{"formula": "monoclinic-phase (001) HfO2 on top of a-SiO2", "case": "O vacancy (charge +2; 3.4 Å into the amorphous SiO2 from the interface; nearest its centre are O at 2.5 Å, Si at 2.6 Å and O at 3.1 Å) in a stack", "xc": "PBEsol on HSE06 geometries", "remark": "atoms' shifts narrowly missed their lab check; one small model of the interface; atoms move off their sites", "initial-state Si 2p core-level shift (CLS) in binding energy due to the defect for a single atom at 3.8 Å from its centre (2nd highest in value of 3 inequivalent sites there) [eV]": 0.94, "initial-state Si 2p core-level shift (CLS) in binding energy due to the defect for a single atom at 3.8 Å from its centre (highest in value of 3 inequivalent sites there) [eV]": 1.34, "O 1s ΔBE due to the defect (initial state, single atom, r = 3.9 Å from the defect centre) [eV]": 1.21, "Si 2p ΔBE due to the defect (initial state, single atom, r = 3.9 Å from the defect centre) [eV]": 0.35}
{"formula": "gaseous Si(NH2)", "case": "name: amidosilicon", "xc": "binary-encounter-Bethe (BEB) theory on G0W0 levels//ωB97X-D3(BJ)", "remark": "not checked against measurements", "total ionisation cross section σ_ion for 50 eV electrons [Å²]": 6.90, "total ionisation cross section σ_ion for 70 eV electrons [Å²]": 6.87, "total ionisation cross section σ_ion for 100 eV electrons [Å²]": 6.37, "total ionisation cross section σ_ion for 200 eV electrons [Å²]": 4.75, "total ionisation cross section σ_ion for 500 eV electrons [Å²]": 2.67, "total ionisation cross section σ_ion for 1000 eV electrons [Å²]": 1.59}
{"formula": "gaseous PH2Ph", "case": "name: phenylphosphine", "xc": "binary-encounter-Bethe (BEB) theory on Hartree-Fock orbitals with an ωB97M-V threshold", "remark": "this method missed its lab check", "maximum total EI cross section [Å²]": 16.6}
{"formula": "bare monoclinic ZrO2(-111)", "case": "C atom (bonded to 3 H and C; one of 2 alike) of intact adsorbed ZnEt2, coverage 0.75 per nm²", "xc": "HSE06 ΔSCF on r2SCAN+rVV10 geometries", "remark": "not checked against measurements", "C 1s binding energy shift vs. C bonded to 3 H and C in gas-phase DEZ [eV]": -0.65}
{"formula": "SnF4(001)", "case": "ligand transfer F* + Sn(acac)2 → acac* + SnF(acac), which hands acac to a top Sn atom (originally bonded to 6 F), 1.65 nm² cell", "xc": "r2SCAN+rVV10", "remark": "the saddle covers only a later part of the step", "O-Sn separation at the saddle point (bond formed in the reaction) [Å]": 2.08, "Sn-F separation at the saddle point (bond formed in the reaction) [Å]": 2.29, "Sn-O interatomic distance at the saddle point, shorter of two bonds the reaction breaks [Å]": 2.73, "r‡(Sn-O), longer of two cleaved bonds [Å]": 3.94, "fluorine-tin distance in the transition-state geometry, for the bond that breaks [Å]": 2.06, "lower bound on the imaginary frequency of the transition state [cm⁻¹]": 41}
{"formula": "•In≡P2O dangling bond with an added F, near the HfO2/InP(001) interface with In termination", "case": "in InP, 1.0 Å from the lower cation-terminated InP(001)/HfO2 interface (no. 2)", "xc": "HISS", "remark": "one site in one model; a lower structure may be missing; the passivant doesn't stay bonded at the defect; the defect moves or rebonds away from this site; its depth differs with its charge; the same calculation in HSE06 missed its lab check", "+2/0 CTL relative to the InP VBM [eV]": 1.00}
{"formula": "reaction Ta((CH3)3CN)(N(CH3)2)2(NH2)* → Ta((CH3)3CN)(HN(CH3)2)(N(CH3)2)(NH)* on N-terminated ε-TaN(10-11)", "xc": "RPBE//rev-vdW-DF2", "remark": "this method puts whole depositions too far uphill", "reaction energy for separately adsorbed reactants and products [eV]": -0.15}
{"formula": "fluorine-terminated m-HfO2(-111) with a F surface density of 18.3 nm⁻²", "case": "reaction Hf* + 4 F* + 2 H2O(g) → Hf vacancy + HfF2(OH)2(g) + 2 HF(g) at a top Hf atom (originally bonded to 6 F; already out on the surface, 6.3 Å from its lattice site), restructured surface, 1.31 nm² supercell", "xc": "ωB97M-V//r2SCAN+rVV10", "remark": "r2SCAN+rVV10 missed its lab check on which materials etch; the surface has many rebuilt forms, and lower ones may exist; the surface is metastable, as it has a lower form", "overall reaction energy per removed atom [eV]": 3.54}
{"formula": "amorphous SiO2 with 4.1 F per nm²", "case": "C atom (bonded to 3 H and O) of intact adsorbed Hf(MeCp)2Me(OMe), coverage 0.69 per nm²", "xc": "HSE06 ΔSCF on r2SCAN+rVV10 geometries", "remark": "not checked against measurements; one small patch, and a learned potential made the glass; the surface is metastable, as it has a lower form; partly dissociated, with a bond stretched by over 18%", "core-level C 1s binding-energy shift (relative to C bonded to 3 H and O in gaseous Hf(MeCp)2Me(OMe)) [eV]": 0.56}
{"formula": "Si-site P complexed with H in the vicinity of the Si(001)–Si4O5N2 interface", "case": "7.7 angstroms inside the silicon from interface 1", "xc": "r²SCAN", "remark": "one site in one model; this method missed its lab check", "r(Si-H) at charge 0 [Å]": 1.589, "harmonic Si-H bond-stretching frequency, q = 0 [cm⁻¹]": 1508, "anharmonic Si-H stretch vibration wavenumber, q = 0 [cm⁻¹]": 1382, "harmonic ω(Si-D) at charge state 0 [cm⁻¹]": 1085, "Si-D local vibrational mode (LVM) frequency with anharmonic correction, charge state 0 [cm⁻¹]": 1018}
{"formula": "aqueous Y-O scission with HF as the etching species (Y(OH)F(H2O)-OY(OH)2(H2O) cluster for Y2O3)", "case": "with 3 extra explicit water molecules and 1 M etchant, route where the new group first attaches to the metal", "xc": "ωB97M-V/C-PCM//B3LYP-D4", "remark": "this method missed its lab check; includes the metal's uptake of water; the metal may hold too few waters; forms with a further bridge, which can be much lower, were left out", "ΔG_TS1 relative to the sum of the isolated reactants (Y–F bond making, T = 25 °C) [kJ mol⁻¹]": -136.5, "ΔG(INT) relative to isolated reactants (bond unbroken, new metal-bound group other than H₂O, T = 25 °C) [kJ mol⁻¹]": -197.4, "ΔG of TS2 vs. separated reactants (Y–O cleavage, 25 °C) [kJ mol⁻¹]": -158.8, "Gibbs free energy of the product complex relative to the separated reactants at 25 °C [kJ mol⁻¹]": -148.3}
{"formula": "reaction of MoCl2I2 with HI to form MoClI3 and HCl in the gas phase", "xc": "PW6B95-D3(BJ)//ωB97X-D3(BJ)", "remark": "the same calculation in ωB97M-V missed its lab check on transition metals' reaction enthalpies", "reaction enthalpy ΔHr (298 K) [kJ mol⁻¹]": -11.3}